DFT results

Formula & Symmetry & Case & Method & Shortest H-Ta interatomic distance [angstrom] & Distance from H to the nearest ideal N lattice site (vacant) [angstrom] \\
\hline
Ta2N & #162 & one H atom captured by the N monovacancy, energetically preferred N site, 6 Ta in the coordination shell of H & r²SCAN & 2.15 & 0.00 \\